Calculated properties

gas-phase exchange reaction of platinum acetylacetonate, Pt(acac)2, with Zn(C2H5)2 yielding Pt(C2H5)(acac) and Zn(C2H5)(acac), acac: acetylacetonate
functional: ωB97X-D3(BJ)
first reactant's reacting Pt–O bond length: 1.99 Å
Mayer bond order of the reacting Pt-O bond in the first reactant: 1.21
q(Pt) (Hirshfeld, reactant 1): 0.34 e
bond distance d(Zn–C) (reactant 2, reacting bond): 1.96 Å
Mayer's bond order for the reacting zinc-carbon bond in the second-listed reactant: 0.97
Hirshfeld charge on Zn in the second reactant: 0.48 e

the gas-phase ligand exchange Pt(acac)2 + AlH(CH3)2 → PtH(acac) + Al(acac)(CH3)2, acac: acetylacetonate
functional: ωB97X-D3(BJ)
first reactant's reacting Pt–O bond length: 1.99 Å
Mayer bond order of the reacting Pt-O bond in the first reactant: 1.21
q(Pt) (Hirshfeld, reactant 1): 0.34 e
bond distance d(Al–H) (reactant 2, reacting bond): 1.59 Å
Mayer's bond order for the reacting aluminum-hydrogen bond in the second-listed reactant: 0.94
Hirshfeld charge on Al in the second reactant: 0.55 e

gaseous PtO2, name: platinum dioxide
functional: ωB97X-D3(BJ)
Pt–O interatomic distance (central atom to ligand): 1.684 Å
oxygen–platinum–oxygen angle: 180 deg